Simulation summary

BrFe2N (space group Pna21) by r²SCAN+rVV10 -> density 5.16 g/cm³, cohesive energy 4.20 eV/atom
Cl4Cr2MgO2 (space group P21/c) by r²SCAN+rVV10 -> density 3.05 g/cm³, energy above competing phases 27 meV/atom, cohesive energy 4.36 eV/atom